Task: estimate the DFT-PBEsol result for Nb2RuCu (space group P4mm).
Answer: D_calc 9.634 g/cc, nearest-neighbor distance averaged over all atoms 2.646 Å, unit-cell edge length a 3.213 Å, cell parameter along the c axis 5.852 Å and mean Nb-site bond distance (CN = 14) 2.912 Å